InGaZnO4 in P2/m, No. 10, O-site N adjacent to O-site N, Ga and Zn ordered in rows, charge +2, spin 1, on the O site with 2 Ga and 2 Zn at a mean 1.99 Å and the O site with 3 In and 1 Zn at a mean 2.12 Å, about C1 symmetry, nucleus: Zn with 3 O at 1.89 to 2.02 Å and 2 N at 2.01 to 2.19 Å, 2.01 Å from the atom with the most spin by r2SCAN on HSE06 geometries (remark: the ground state is unsure) → C_Q(⁶⁷Zn) -28.9 MHz, spin density integrated over the atom's Voronoi cell 0.042 electrons
B4 ZnO, Zn-site Ag adjacent to the Zn vacancy, charge +1, spin 1, about C1 symmetry, nucleus: Zn with 4 O at 1.94 to 2.02 Å, 3.97 Å from the atom with the most spin by HSE06 (remark: the ground state is unsure) → C_Q(⁶⁷Zn) 18.5 MHz, η 0.30, spin density integrated over the atom's Voronoi cell 0.007 electrons, s-projected spin magnetization within the atom's PAW sphere -0.005 electrons, net p-electron spin within the atom's projector augmented-wave sphere -0.005 electrons, d-orbital spin population in the atom's PAW sphere 0.018 electrons
wurtzite AlN in P63mc, C on N's site next to Zn on Al's site, charge -1, spin 1/2, about C3v symmetry, nucleus: Zn with 3 N at 2.00 Å and 1 C at 2.12 Å, part of the defect, 2.12 Å from the atom with the most spin by HSE06 → C_Q(⁶⁷Zn) 30.3 MHz, η 0.00, spin density integrated over the atom's Voronoi cell 0.107 electrons, s-projected spin magnetization within the atom's PAW sphere 0.005 electrons, net p-electron spin within the atom's projector augmented-wave sphere 0.059 electrons, d-orbital spin population in the atom's PAW sphere 0.031 electrons
monoclinic Ga2O3, Ga-site Zn adjacent to Ga-site Zn, charge -1, spin 1/2, on the Ga site with 4 O at a mean 1.84 Å and the Ga site with 4 O at a mean 1.84 Å, about Cs symmetry, nucleus: Zn with 4 O at 1.89 to 1.99 Å, part of the defect, 1.99 Å from the atom with the most spin, mean of 2 alike by PBEsol on HSE06 geometries → C_Q(⁶⁷Zn) 17.7 MHz, spin density integrated over the atom's Voronoi cell 0.020 electrons
bixbyite In2O3, In-site Si adjacent to In-site Zn, charge +1, spin 1/2, on the In site with 6 O at a mean 2.19 Å and the In site with 6 O at a mean 2.19 Å, about C1 symmetry, nucleus: Zn with 5 O at 2.03 to 2.21 Å, part of the defect, 4.54 Å from the atom with the most spin by HSE06 (remark: a lower, rearranged state exists) → C_Q(⁶⁷Zn) -16.4 MHz, η 0.64, spin density integrated over the atom's Voronoi cell 0.000 electrons
α-Al2O3 in R-3c, No. 167, Al-site Mg adjacent to Al-site Zn, charge -1, spin 1/2, about C1 symmetry, nucleus: Zn with 6 O at 1.92 to 2.13 Å, part of the defect, 2.08 Å from the atom with the most spin by r2SCAN on HSE06 geometries (remark: HSE06, which gave the structure, may spread the hole too far) → C_Q(⁶⁷Zn) 28.6 MHz, spin density integrated over the atom's Voronoi cell 0.123 electrons
rutile SnO2, Sn-site Ta adjacent to Sn-site Zn, charge +1, spin 1, about C1 symmetry, nucleus: Zn with 4 O at 1.94 to 2.22 Å, part of the defect, 2.31 Å from the atom with the most spin by DD-PBE0 on HSE06 geometries → C_Q(⁶⁷Zn) 22.8 MHz, spin density integrated over the atom's Voronoi cell -0.003 electrons
diamond cubic Si in Fd-3m, No. 227, substitutional S atom adjacent to a substitutional Zn atom, charge +1, spin 1/2, about Cs symmetry, nucleus: Zn with 3 Si at 2.34 to 2.41 Å and 1 S at 2.59 Å, part of the defect, 2.41 Å from the atom with the most spin by DD-PBE0 on HSE06 geometries (remark: probably depends on the cell's size; the sign means little, as η is near 1) → C_Q(⁶⁷Zn) -36.1 MHz